DFT results

Crystal & Symmetry & Functional & Remark & Result \\
\hline
orthorhombic sodium lithium iron chloride (NaLiFeCl$_4$) & Imma & r²SCAN+U & - & E(VB) − E(VB−1) in the spin channel of the valence-band maximum 0.01 eV \\
In5Cl9 & R-3c & r²SCAN+rVV10 & - & average Bader volume of In 23.7 Å^3; average Bader volume of Cl 28.5 Å^3 \\
CdZn3Se4 & Amm2 & r²SCAN+rVV10 & - & stiffness matrix element C$_{44}$ 33.6 GPa; stiffness matrix element C$_{55}$ 32.7 GPa; stiffness matrix element C$_{66}$ 14.5 GPa \\
triclinic intermetallic Ti$_4$Ta$_2$WMo$_2$ & P$\bar{1}$ & r2SCAN meta-GGA & - & mean Bader effective charge Q$_B$ of Ti 1.01 e; mean Bader effective charge Q$_B$ of Ta -0.05 e; mean Bader effective charge Q$_B$ of W -1.53 e; mean Bader effective charge Q$_B$ of Mo -1.21 e \\
BRh$_2$Zn & R3m, #160 & r2SCAN meta-GGA & - & electric field gradient V$_{zz}$ at Zn -5.79 ×10²¹ V/m²; asymmetry parameter of the electric field gradient at Zn 0.00; modulus of the zinc nuclear quadrupole coupling e²Qq/h 17.1 MHz; highest-frequency Zn NQR line 5.13 MHz; electric field gradient V$_{zz}$ at B -0.17 ×10²¹ V/m²; asymmetry parameter of the electric field gradient at B 0.00 \\
monoclinic rubidium iron indium fluoride (RbFeInF$_6$) & C2 & r²SCAN+U shifted to the HSE06 gap & - & n (λ = 589 nm, E at 3° to c) 1.43; refractive index n along [010] at λ = 589 nm 1.44; n (λ = 589 nm, E nearly ⊥ bc) 1.44 \\
tetragonal intermetallic Hf$_2$FeIn & P4/mmm & r2SCAN meta-GGA & metallic, and in good metals electrons carry most of the heat & B/G 2.50; speed of longitudinal sound waves 3.98 km/s; speed of sound (transverse waves) 2.03 km/s; average sound speed v$_{avg}$ 2.28 km/s; characteristic Debye temperature Θ 255 K; minimum phonon thermal conductivity 0.63 W/(m K) \\
monoclinic GeLa$_3$Te$_2$ & C2/c & r²SCAN+rVV10 & - & occupied Ge 4p band centre relative to E$_F$ -1.46 eV; electron occupation of the 5s subshell per tellurium atom 1.6; occupied Te 5s band centre relative to E$_F$ -11.97 eV; electron occupation of the 5p subshell per tellurium atom 4.4; occupied Te 5p band centre relative to E$_F$ -3.70 eV \\
monoclinic tantalum rhodium silicide (TaRhSi) & P2$_1$/m & r2SCAN meta-GGA & - & real part of the relative permittivity at 633 nm 11; absorptive part ε$_2$ of the complex permittivity for 633 nm light 29 \\
cubic intermetallic Y$_2$ZnAl & Fm$\bar{3}$m & r2SCAN meta-GGA & - & interband contribution to ε$_2$ at 0.5 eV 30; interband contribution to ε$_2$ at 0.75 eV 6.9; interband contribution to ε$_2$ at 1 eV 7.1; interband contribution to ε$_2$ at 1.25 eV 28; interband contribution to ε$_2$ at 1.5 eV 32; interband contribution to ε$_2$ at 2 eV 25 \\
orthorhombic yttrium zirconium nitride (YZr$_4$N$_6$) & Cmcm & r2SCAN meta-GGA & - & electron occupation of the 4d subshell per yttrium atom 1.4; occupied Y 4d band centre relative to E$_F$ -4.22 eV; electron occupation of the 4d subshell per zirconium atom 2.1; occupied Zr 4d band centre relative to E$_F$ -4.70 eV; electron occupation of the 2p subshell per nitrogen atom 4.2; occupied N 2p band centre relative to E$_F$ -4.31 eV \\
AgReCl4 & P-1 & r²SCAN+rVV10 & - & electron effective mass parallel to the layers 4.1 m₀; electron DOS mass m$_{de}$ 6.2 m₀; conduction band effective density of states N$_c$ at room temperature 3.8e+20 cm⁻³; energy difference from the first conduction band to the next with the same spin 0.95 eV; hole effective mass m$_h$* 3.1 m₀; effective hole mass in the layer plane 2.7 m₀ \\